DFT results

Compound & Space group & System & Method & Remark & Result \\
\hline
thallium arsenic selenide (Tl$_3$AsSe$_3$) & R3m & - & r2SCAN+rVV10 & - & energy relative to competing phases -24 meV per atom \\
RhIrP & P4$_2$/mmc & - & r2SCAN & - & bulk modulus B 275 GPa \\
HfTi$_2$O$_6$ & Pm & no spin & r2SCAN & - & crystal density 5.97 g/cm^3; E$_{coh}$ 7.09 eV atom⁻¹ \\
Zr8O3N6 & R-3m & - & r2SCAN & - & crystal density 6.86 g/cm^3; energy relative to competing phases 77 meV per atom; E$_{coh}$ 7.17 eV atom⁻¹; DOS(E$_F$) 0.01 per eV per atom \\
BaLa$_2$CdSe$_5$ & I4/mcm & - & r2SCAN+rVV10 & - & ΔE$_f$ -1.97 eV atom⁻¹ \\
NaCdInI$_2$Br$_2$ & Pnma & - & r2SCAN & - & bulk modulus B 16 GPa \\
Th$_3$Pd$_2$Ge$_4$ & C2/m & (001) surface & r2SCAN & - & work function Φ 3.81 eV \\
OsBeSi & I4mm & (110) surface & r2SCAN & - & work function Φ 4.65 eV \\
Yb$_4$Mg$_2$Sb$_2$S$_3$ & P$\bar{3}$m1 & - & r2SCAN+rVV10 & - & bulk modulus B 55 GPa \\
PbSnP$_4$N$_8$ & Pc & (011) surface & r2SCAN+rVV10 & - & γ$_{surf}$ 1.21 J m-2 \\
CoIr$_4$ & I4/m & - & r2SCAN & - & G-modulus 200 GPa; E 499 GPa \\
Zr$_4$N$_5$ & C2/m & O as a dilute alloying solute & r2SCAN & - & E$_{sol}$(O_N) -3.55 eV; ΔH$_{sol}$(O on N site) at saturation 0.66 eV; relaxation volume of O on the N site -0.8 Å³ \\
Na3Sr2Ca2In3O10 & C2/m & (10-1) surface & r2SCAN & - & γ$_{surf}$ 0.71 J m-2 \\
MgTiN$_2$ & R$\bar{3}$m & - & r2SCAN & - & net magnetization 0.00 Bohr magnetons per atom \\
LiScSiO4 & Pnma & start: r²SCAN & G0W0 from r2SCAN & - & G0W0-corrected r2SCAN minimum direct band gap 8.13 eV; smallest vertical gap minus band gap by single-shot GW on r2SCAN orbitals 0.00 eV \\
PbCo$_7$F$_{16}$ & C2 & - & r2SCAN+U & - & largest atom-resolved magnetic moment 2.66 μB; saturation magnetization 0.12 T; magnetic energy difference ΔE = E$_{other}$ − E$_{FM}$ (lowest-energy other order) -13 meV per magnetic atom \\
Mg$_{11}$Zn$_4$VSe$_{16}$ & I4/mmm & (100) surface & r2SCAN & - & γ$_{surf}$ 0.40 J m-2 \\
Pt$_4$Cu & I4/m & (121) surface & r2SCAN & - & γ$_{surf}$ 1.67 J m-2 \\
SrThSb & P4/nmm & - & r2SCAN+rVV10 & - & crystal density 7.14 g/cm^3; E$_{coh}$ 4.54 eV atom⁻¹; DOS(E$_F$) 0.681 per eV per atom \\
NaScTe & I4/mmm & - & PBEsol & - & bulk modulus B 34 GPa \\
LiWO$_3$ & P$\bar{1}$ & - & r2SCAN & - & G-modulus 41 GPa; E 108 GPa \\
KLa$_4$AlTiTa$_4$O$_{20}$ & P$\bar{1}$ & (001) surface & r2SCAN & may be polar & γ$_{surf}$ 0.52 J m-2 \\
hibonite (calcium hexaluminate) & - & (0001) surface & r2SCAN & may be polar & γ$_{surf}$ 1.83 J m-2 \\
layered perovskite Sr$_2$MoO$_4$ & - & (001) surface & r2SCAN & - & adsorption energy of intact H$_2$ (r²SCAN) -0.10 eV \\